Computed values

Task: estimate the r2SCAN+rVV10 result for CsSc13In12Hf5Se36 in P2/m.
Answer: weighted surface energy γ̄ (Wulff shape) 0.24 J/m2, fraction of the Wulff shape covered by the predominant {hkl} family 73 % and flatness of the Wulff polyhedron 4.71